We ran optB88-vdW//r2SCAN+rVV10 on dicarbonyl(cyclopentadienyl)(ethyl)ruthenium adsorbed on a full inhibitor layer of aniline (bound by aniline → C6H6N* + ½ H2; 4.5 per nm²), less one molecule per cell, on bare TiN(100) (1.78 nm² cell) (remark: not checked against measurements) and found that its adsorption energy for molecular (undissociated) adsorption, negative if favourable is -1.00 eV.

We ran ωB97M-V//r2SCAN+rVV10 on HfCl4 adsorbed on a full inhibitor layer of aniline (bound by aniline + NH2* → C6H6N* + NH3; 3.8 per nm²) on aminated m-HfO₂(001) (3.8 μ-NH₂ and 3.8 μ-OH per nm²) (1.06 nm² cell) (remark: not checked against measurements; the slab has a lower form) and found that its adsorption energy for molecular (undissociated) adsorption, negative if favourable is -1.24 eV.

We ran rev-vdW-DF2//r2SCAN+rVV10 on HfCl4 adsorbed on a full inhibitor layer of diethyl disulfide (bound by Et2S2 → 2 C2H5S*; 2.7 per nm²) on clean copper (111) surface (1.48 nm² cell) (remark: not checked against measurements) and found that its adsorption energy for molecular (undissociated) adsorption, negative if favourable is -0.40 eV.

When tetrakis(dimethylamido)hafnium adsorbed on a full inhibitor layer of pentanenitrile (bound by BuCN → C5H8N* + ½ H2; 2.7 per nm²) on clean tungsten (110) surface (1.48 nm² cell) is calculated with r2SCAN+rVV10 (remark: not checked against measurements), the adsorption energy for molecular (undissociated) adsorption, negative if favourable is -0.92 eV.

We ran optB88-vdW//r2SCAN+rVV10 on RuO4 adsorbed on a full inhibitor layer of ethanol (bound by EtOH → C2H5O* + ½ H2; 5.7 per nm²) on clean ruthenium (0001) surface (1.57 nm² cell) (remark: not checked against measurements; the adsorbed precursor is ionized, so this holds only at about one per cell) and found that its adsorption energy for molecular (undissociated) adsorption, negative if favourable is -1.11 eV.

When bis(ethylcyclopentadienyl)ruthenium adsorbed on a full inhibitor layer of phenol (bound by phenol + OH* → C6H5O* + H2O; 4.1 per nm²), less one molecule per cell, on a-SiO₂ with a surface OH coverage of 4.1 per nm² (1.45 nm² cell) is calculated with optB88-vdW//r2SCAN+rVV10 (remark: not checked against measurements; one patch of a glass that a learned potential made; the slab has a lower form), the adsorption energy for molecular (undissociated) adsorption, negative if favourable is -1.13 eV.

We ran HSE06-D3(BJ)//r2SCAN+rVV10 on MoCl5 adsorbed on a full inhibitor layer of 2,2,6,6-tetramethyl-3,5-heptanedione (enol) (bound by Hthd + OH* → C11H19O2* + H2O; 1.8 per nm²), less one molecule per cell, on a-Al₂O₃ with a surface OH coverage of 7.2 per nm² (1.11 nm² cell) (remark: not checked against measurements; energies may be too low, as the slab itself rearranged; one patch of a glass that a learned potential made; the slab has a lower form) and found that its adsorption energy for molecular (undissociated) adsorption, negative if favourable is -2.23 eV.